[Si(C<sub>2</sub>H<sub>4</sub>NO<sub>2</sub>)(OH)<sub>5</sub>]2- (solvent: water), octahedral, singlet, ligand bound by 1 amine N; ligand, in any protonation state: glycinate | ωB97M-V/SMD//B3LYP-D4 with no outer waters | Wiberg bond index (WBI) for Si–N(amine): 0.31 | min. Si–O(hydroxo) Wiberg bond order (WBO): 0.55 | largest Si–hydroxide Wiberg bond order: 0.58